Computed values

According to HSE06, the (11-20) surface of Y2CS in P63/mmc (9.2 Å film) has a surface energy of 1.6 J/m2.